Compound; Space group; System; Theory; Remark; Result
Br₄I₃Cl; Imm2; -; rev-vdW-DF2; doubtful; reciprocal of the direction-averaged inverse hole effective mass 1.467 m_0
La2Pd2Pb; P4/mbm; Al substituting for Pb, 1 in 6; HSE06 hybrid DFT; doubtful: it includes the strain energy of another functional's geometry; ΔE_sub 0.51 eV
Pt2Cu; I41/amd; -; DFT (PBEsol); doubtful; density of states within about 0.4 eV of the Fermi energy 0.439 states/eV per atom
Ti₂NbSn; P4₂/mmc; -; r2SCAN meta-GGA; -; "lattice parameter a 5.287 Å; lattice parameter c 5.192 Å"
YSc₂InN; P2/m; Ti-on-Sc substitution, sublattice concentration 1/12; r2SCAN meta-GGA; -; density of states within about 0.4 eV of the Fermi energy 0.517 states/eV per atom
HfCoGe2; P4/nmm; -; DFT-LDA; doubtful: it includes the strain energy of another functional's geometry; ΔHf -0.59 eV atom⁻¹
Sr₃SbO₆; R3̄; Y-on-Sr substitution (site 1 of 2), sublattice concentration 1/12; r2SCAN meta-GGA; -; density of states within about 0.4 eV of the Fermi energy 0.717 states/eV per atom
Ge₂As₂Te₅; P3̄m1; -; r²SCANh; -; "computed width of the largest electronic gap close to EF 0.580 eV; computed electronic gap between occupied and empty levels 0.580 eV"
V₅S₄; I4/m; Sb-on-vanadium substitution (12-fold site), sublattice concentration 1/15; r2SCAN meta-GGA; -; density of states within about 0.4 eV of the Fermi energy 0.713 states/eV per atom
ordered GaP₀.₂As₀.₈(100) surface; I4̄m2; slab thickness = 7.9 Å; r2SCAN meta-GGA; -; specific surface energy 0.74 J/m²
Ti5NbAl2C4; P3m1; -; HISS; -; density of states within about 0.4 eV of the Fermi energy 0.246 states/eV per atom
ScCoH3; Cmcm; (100) surface, 5.2 Å film; r2SCAN meta-GGA; doubtful; specific surface energy 1.63 J/m²